Computed values

crystal & symmetry & theory & remark & result \\
\hline
trigonal Nb2TaSi2C5 & P3m1 & PBEsol & - & lowest optical-branch frequency at the BZ center (negative for an imaginary mode) 59.73 cm^-1 \\
monoclinic AuNi4 & C2/m & HSE06 & doubtful: the run may have ended in a false, metastable or unconverged electronic or spin state & lowest optical-branch frequency at the BZ center (negative for an imaginary mode) -153.7 cm^-1 \\
Sr2PdCuN & P4/mmm & HSE12 & - & average volume per atom 21.0 Å³ per atom \\
orthorhombic ordered Ga0.25Al0.25In0.5P0.25As0.75 & Pmm2 & r²SCAN & - & lowest optical-branch frequency at the BZ center (negative for an imaginary mode) 57.12 cm^-1 \\
monoclinic Mg3SSeTe & Cm & HSE06 & - & electron effective mass m* 0.22 m_e \\
rhombohedral Ga4BP4Sb & R3m & HSE06 & - & average volume per atom 20.1 Å³ per atom \\
In4Al3Sb4As3 & R3m & MACE-MPA-0 (machine-learned potential) & - & G_VRH 19.43 GPa; Hill Young's modulus E_H 51.13 GPa; elastic constant C11 75.54 GPa; elastic constant C12 31.16 GPa; elastic constant C13 28.61 GPa; elastic constant C33 89.52 GPa \\
monoclinic Sr2Ba2AsSbCl2 & P2/m & MACE-MPA-0 (machine-learned potential) & - & heat of formation -1.65 eV atom⁻¹ \\